How well do first-principles methods describe RbBr3 (Pnma)?

Formation energy. In the lab it is -100 kcal/mol, or -1.084 eV/atom (formation enthalpy, 298 K). Calculations give -1.064 eV/atom with r2SCAN+rVV10 and -1.065 eV/atom with r²SCAN.